Crystal; Case; Functional; Remark; ΔE_mix vs. isostructural 2D TiSSe and 2D SnSSe [meV atom⁻¹]
TiSn2S3Se3; 2D sheet; r2SCAN; doubtful: the cell and its end members may not have kept one structure; 57.43
Ti2SnS3Se3; 2D sheet; PBEsol; doubtful: the cell and its end members may not have kept one structure; 66.95